r2SCAN+rVV10 predicts that a (001)-oriented O4 S1 Sn1 surface (Pnma) (terminated by 2 O, with Sn and S beneath) has a mean of the two principal surface stresses (tension positive) of -0.2 N/m.
hybrid DFT (HSE06) predicts that a K-on-Ba substitution in Ruddlesden–Popper Ba3Zr2O7 (4e site (0, 0, 0.19)) has a (+1/−1) CTL above the VBM of 0.73 eV and a (+1/−1) CTL below the CBM of 3.95 eV.